Simulation summary

The reaction [C2H4S2]H* + Ru(EtCp)2 → [C2H4S2]Ru(EtCp)* + EtCpH (Ru(EtCp)2 = bis(ethylcyclopentadienyl)ruthenium) at a full inhibitor layer of 1,2-ethanedithiol (bound by ethanedithiol → C2H5S2* + ½ H2; 3.4 per nm²) on bare TiN(100) (1.78 nm² cell, gas at 10 Pa) was studied in transition-state theory on rev-vdW-DF2//r2SCAN+rVV10 (remark: not checked against measurements; an unconfirmed saddle; other bonds change too; the reference layer relaxed to a lower form; with estimated vibrations), where its base-10 logarithm of the per-site net rate in s⁻¹ at 150 °C, assuming no competing reactions equals -20.1, its base-10 logarithm of the per-site net rate in s⁻¹ at 250 °C, assuming no competing reactions equals -16.4 and its base-10 logarithm of the per-site net rate in s⁻¹ at 350 °C, assuming no competing reactions equals -13.9. The reaction O-[C3H9Si]* + Y(MeCp)3 → O-Y(MeCp)2* + [C3H9Si]MeCp (Y(MeCp)3 = tris(methylcyclopentadienyl)yttrium) at a full inhibitor layer of (dimethylamino)trimethylsilane (bound by SiMe3(NMe2) + H* → SiC3H9* + C2H7N; 2.5 per nm²) on amorphous HfO2 surface with an OH density of 6.7 nm⁻² (surface cell area 1.19 nm², p = 10 Pa) was studied in transition-state theory on HSE06-D3(BJ)//r2SCAN+rVV10 (remark: not checked against measurements; from a constrained structure, not a true saddle; one patch of a glass that a learned potential made; the final products' energy is unknown; with estimated vibrations), where its base-10 logarithm of the per-site net rate in s⁻¹ at 150 °C, assuming no competing reactions equals -39.6, its base-10 logarithm of the per-site net rate in s⁻¹ at 250 °C, assuming no competing reactions equals -32.7 and its base-10 logarithm of the per-site net rate in s⁻¹ at 350 °C, assuming no competing reactions equals -27.9. Within transition-state theory on r2SCAN+rVV10, the reaction MoF6 → MoF5* + F* at a full inhibitor layer of butanethiol (bound by BuSH → C4H9S* + ½ H2; 5.9 per nm²) on clean Mo(110) (surface cell area 1.54 nm², p = 10 Pa) (remark: not checked against measurements; each molecule is taken to wait as the bound ion; from a constrained structure, not a true saddle; the adsorbed precursor is ionized, so this holds only at about one per cell; the inhibitors move aside, over an unknown barrier; the product can fall back, so it assumes a further step that takes 1 s; the top may be a constrained point on the way into the layer; with estimated vibrations) is found to have a base-10 logarithm of the per-site net rate in s⁻¹ at 250 °C, assuming no competing reactions of -1.7, a base-10 logarithm of the per-site net rate in s⁻¹ at 400 °C, assuming no competing reactions of -1.4 and a base-10 logarithm of the per-site net rate in s⁻¹ at 550 °C, assuming no competing reactions of -3.3. Within transition-state theory on rev-vdW-DF2//r2SCAN+rVV10, the reaction [C4H9S]* + Si(OH)(OtBu)3 → OH* + [C4H9S]Si(OtBu)3 (Si(OH)(OtBu)3 = tris(tert-butoxy)(hydroxy)silane) at a full inhibitor layer of butanethiol (bound by BuSH → C4H9S* + ½ H2; 6.1 per nm²) on clean Cu(111) (surface cell area 1.48 nm², p = 10 Pa) (remark: not checked against measurements; a surface atom is drawn up, over an unknown barrier; an inhibitor lifts off the surface, over an unknown barrier; from a constrained structure, not a true saddle; the final products' energy is unknown; with estimated vibrations) is found to have a base-10 logarithm of the per-site net rate in s⁻¹ at 150 °C, assuming no competing reactions of -49.0, a base-10 logarithm of the per-site net rate in s⁻¹ at 250 °C, assuming no competing reactions of -40.0 and a base-10 logarithm of the per-site net rate in s⁻¹ at 350 °C, assuming no competing reactions of -33.8. Within transition-state theory on optB88-vdW//r2SCAN+rVV10, the reaction Mo(PhEt)(PhEt·H)* + H2 → MoH(PhEt)* + PhEt·H2 on amorphous SiO2 at 4.1 OH·nm⁻² bearing the O-Mo(PhEt)(PhEt·H)* species left when Mo(PhEt)2 reacts with O-H* and the H goes onto one ethylbenzene ring (surface cell area 1.45 nm², p = 10 Pa) (remark: not checked against measurements; a lower path may exist; one patch of a glass that a learned potential made; the precursor's own reaction is doubtful; the slab has a lower form) is found to have a base-10 logarithm of the per-site net rate in s⁻¹ at 150 °C, assuming no competing reactions of -14.2. Within transition-state theory on optB88-vdW//r2SCAN+rVV10, the reaction C2H5O* → C2H4O + H* at a full inhibitor layer of ethanol (bound by EtOH → C2H5O* + ½ H2; 5.4 per nm²) on bare Co(0001) (1.47 nm² cell) (remark: r2SCAN+rVV10 missed its lab check on layers' densities and losses; the loss may only thin the layer) is found to have a base-10 logarithm of the per-site net rate in s⁻¹ at 150 °C, assuming no competing reactions of 2.0, a base-10 logarithm of the per-site net rate in s⁻¹ at 250 °C, assuming no competing reactions of 4.2, a base-10 logarithm of the per-site net rate in s⁻¹ at 350 °C, assuming no competing reactions of 5.6 and a base-10 logarithm of the per-site net rate in s⁻¹ at 450 °C, assuming no competing reactions of 6.7. The reaction TaCl5 → TaCl4* + Cl* at a full inhibitor layer of aniline (bound by aniline → C6H6N* + ½ H2; 2.7 per nm²), less one molecule per cell, on bare W(110) (1.48 nm² cell, gas at 10 Pa) was studied in transition-state theory on rev-vdW-DF2//r2SCAN+rVV10 (remark: not checked against measurements; the product can fall back, so it assumes a further step that takes 1 s; with estimated vibrations), where its base-10 logarithm of the per-site net rate in s⁻¹ at 250 °C, assuming no competing reactions equals -5.3, its base-10 logarithm of the per-site net rate in s⁻¹ at 400 °C, assuming no competing reactions equals -4.1 and its base-10 logarithm of the per-site net rate in s⁻¹ at 550 °C, assuming no competing reactions equals -3.4. Within transition-state theory on rev-vdW-DF2//r2SCAN+rVV10, the reaction HfCp2Me2 → C12H15Hf* + H* (by C-H scission; HfCp2Me2 = bis(cyclopentadienyl)dimethylhafnium) at a full inhibitor layer of acetic acid (bound by AcOH → C2H3O2* + ½ H2; 7.6 per nm²), less one molecule per cell, on clean Ru(0001) (surface cell area 1.57 nm², p = 10 Pa) (remark: not checked against measurements; a higher saddle may lie on the way; a product has no bond to the surface, and might desorb; from a constrained structure, not a true saddle; includes a rearrangement of the surface; other bonds change too; the inhibitors move aside, over an unknown barrier; with estimated vibrations) is found to have a base-10 logarithm of the per-site net rate in s⁻¹ at 150 °C, assuming no competing reactions of -32.7, a base-10 logarithm of the per-site net rate in s⁻¹ at 250 °C, assuming no competing reactions of -27.1 and a base-10 logarithm of the per-site net rate in s⁻¹ at 350 °C, assuming no competing reactions of -23.3.